Computed values

bare Ru(0001) versus amorphous SiO2 with 4.1 OH per nm², initial uptake of bis(cyclopentadienyl)ruthenium after the inhibitor butanal (100 Pa; a layer with a one-molecule gap in each cell wherever it stays), precursor at 10 Pa by transition-state theory on optB88-vdW//r2SCAN+rVV10 (no better than guessing on published processes) (remark: r2SCAN+rVV10 missed its lab check on sticking probabilities; first steps on ideal surfaces, not a film's selectivity; one patch of a glass that a learned potential made; the slab has a lower form; this approach missed its lab check on selectivity; uptake on Ru(0001) may be too high) → log10 of the uptake rate on Ru(0001) over that on SiO2 (150 °C) 14.4, log10 of the uptake rate on Ru(0001) over that on SiO2 (250 °C) 11.6, log10 of the uptake rate on Ru(0001) over that on SiO2 (350 °C) 9.5